DFT results

optB88-vdW//rev-vdW-DF2 predicts that the reaction HCOOH* → CHOH* + O* on Mo(110) precovered with 2.3 (EtCp) per nm² (1.75 nm² cell) (remark: the same calculation in rev-vdW-DF2 missed its lab check on clean surfaces' barriers; the clean surface's cell may differ in width) has an E$_{TS}$(covered) − E$_{TS}$(clean), both relative to the gas phase of 0.41 eV.
optB88-vdW//rev-vdW-DF2 gives H$_2$O$_2$* dissociation to OOH* + H* on O/Rh(111) with 11.9 O atoms/nm² (in-plane cell area 1.01 nm²) (remark: the same calculation in rev-vdW-DF2 missed its lab check on clean surfaces' barriers; the clean surface's value is doubtful) an E$_{TS}$(covered) − E$_{TS}$(clean), both relative to the gas phase of 0.63 eV.
optB88-vdW//rev-vdW-DF2 predicts that the reaction Ru(PhEt)(chd)* → Ru(cyclo[C(CH2CH2)CHCHCHCHCH])(chd)* + H* on Ru(10-15) precovered with 5.9 O per nm² (1.69 nm² cell, PhEt: ethylbenzene, chd: 1,3-cyclohexadiene) (remark: the same calculation in rev-vdW-DF2 missed its lab check on clean surfaces' barriers; the layer rearranges into a higher form than its reference, and a lower one may exist; the search may have missed a lower arrangement of the layer; the clean surface was searched harder than the layer) has an E$_{TS}$(covered) − E$_{TS}$(clean), both relative to the gas phase of 2.19 eV.